Q: What does PET-OMat-S (machine-learned potential) give for Va(Sb)× (next to 1 Al and 3 Ga) in ordered In₀.₂Ga₀.₆Al₀.₂Sb (Cm) (30-atom supercell, referenced to the pure elements)?
A: The formation enthalpy is 2.6 eV.

Task: estimate the DFT (PBEsol) result for Va(Cs)× in Cs₂AgAlCl₆ (cesium silver aluminum chloride) (Fm3̄m) (supercell of 40 atoms) (remark: doubtful).
Answer: net spin magnetic moment per cell 1 μB

Q: What does DFT (PBE) give for a thin film exposing the (100) face of ordered Mg₀.₅Zn₀.₅ (t_film ≈ 8 Å, surface ∥ parent {11-20}_hex, Cd replacing the outermost Mg)?
A: The mean distance to the closest neighbouring atom is 2.761 Å, the thickness excluding van der Waals radii is 6.128 Å and the separation between a replacement atom and the closest atom in the rest of the thin film is 2.783 Å.

Task: estimate the PBE+D3(BJ) result for Fe3SSe2 (P3m1).
Answer: atomic volume 17 Å3/atom

Q: What does DFT (PBE) give for Hf4TaNb3Re4 (P2/m)?
A: The E_form is -0.3 eV/atom.

Q: What does PET-OMAD-S (machine-learned potential) give for Sn(Zr) in cubic BaZrO₃ (1 in every 8 substituted)?
A: The substitution energy is 5.2 eV.

Q: What does DFT (PBEsol) give for H4MnO2Br2 (C2/m) (remark: not the ground state)?
A: The magnetization M is 0.6 Bohr magnetons per atom.

Q: What does DFT (PBE) give for the (100) face of MnP (manganese phosphide) (Pnma) (5.2 Å thick film) (remark: doubtful)?
A: The density of states within about 0.2 eV of the Fermi energy is 0.704 states/eV per atom.

Task: estimate the DFT-LDA result for ordered GeSn₁.₅Si₀.₅N₄ (C2).
Answer: E_form -0.3 eV/atom

Task: estimate the PET-OMat-S (machine-learned potential) result for the (110) surface of zinc-blende InP (F-43m) (12.6 Å film).
Answer: specific surface energy 0.6 J/m²
In the lab, it shows a surface energy of 0.86 J/m² ((110) face, fracture surface energy).

Task: estimate the DFT (PBE) result for the (112̄0) face of CoNiSi₄ (cobalt nickel silicide) (R3̄m) (3.8 Å thick film).
Answer: density of states within about 0.2 eV of the Fermi energy 0.502 states/eV per atom

Q: What does HSEsol give for Se(I) in Na₃Cl₂I (P3̄m1) (+2.4% biaxial strain in the (0001) plane (indexed on the ordered cell), 1 in 4)?
A: The calculated largest energy gap near the Fermi level is 2.955 eV, the calculated energy separation between the highest filled and lowest empty states is 0.000 eV and the maximum spin magnetic moment on a single atom is 0.497 μB.

Q: What does PW91 give for the (100) face of HfNi₂Si₂ (hafnium nickel silicide) (I4/mmm) (7.4 Å thick film)?
A: The density of states within about 0.2 eV of the Fermi energy is 0.828 states/eV per atom.

Q: What does DFT-LDA give for the (112̄0) face of AlCu intermetallic (P6̄m2) (9.8 Å thick film)?
A: The density of states within about 0.2 eV of the Fermi energy is 0.281 states/eV per atom.

Task: estimate the PET-OMat-S (machine-learned potential) result for ordered InP₀.₅As₀.₅ (Pmn2₁).
Answer: atomic volume 28 Å3/atom

Q: What does DFT (r2SCAN) give for Al5GaN6 (P31m)?
A: The length of lattice vector a is 5.400 Å, the unit-cell parameter c is 5.019 Å, the density is 3.781 g/cc, the mean distance to the closest neighbouring atom is 1.892 Å and the min. internuclear distance is 1.881 Å.

Q: What does DFT (PBEsol) give for HfTiO4 (P21)?
A: The atomic volume is 10 Å3/atom.

Task: estimate the DFT-LDA result for the (112̄0) face of ordered Mg₀.₅Zn₀.₅Se (R3m) (8.2 Å thick film).
Answer: ionization potential 6.0 eV

Q: What does DFT (r2SCAN) give for Fᵢ× in ordered Cs₀.₅Rb₀.₅NiCl₃ (P6̄m2) (supercell of 30 atoms)?
A: The largest displacement of a host atom is 1.558 Å.

Q: What does TPSS give for the (010) face of In₃PAsSb (Imm2) (8.9 Å thick film)?
A: The ionization potential is 4.7 eV.

Task: estimate the DFT (r2SCAN) result for the (100) surface of RuCoSi2 (P21) (4.6 Å film) (remark: doubtful: it includes the strain energy of another functional's geometry).
Answer: specific surface energy 2.7 J/m²

Q: What does DFT (r2SCAN) give for a neutral P vacancy (site 3 of 4) in B2Al3P4As (R3m) (40-atom cell)?
A: The net spin magnetic moment per cell is 1 μB and the maximum spin magnetic moment on a single atom is 0.305 μB.

Task: estimate the DFT (PBEsol) result for a thin film exposing the (101) face of MnFe intermetallic (slab thickness ca. 8 Å, Miller indices {111} in the underlying cubic lattice, Pt substitution at the outermost Mn positions) (remark: doubtful: the cells may be in different spin or electronic states, so their differences needn't come from the stated change).
Answer: mean distance to the closest neighbouring atom 2.385 Å, thickness excluding van der Waals radii 6.449 Å and separation between a replacement atom and the closest atom in the rest of the thin film 2.441 Å

Q: What does DFT (r2SCAN) give for Ag₂Cd intermetallic (Immm) (remark: doubtful: it includes the strain energy of another functional's geometry)?
A: The E_form is 0.0 eV/atom.